Calculated properties

r2SCAN meta-GGA predicts that a (100)-oriented surface of Heusler ScCu2In (space group No. 225) (outermost layer a half-occupied layer of Cu, subsurface ScIn) has an outer atoms move out from slab middle (Cu) of -0.22 Å.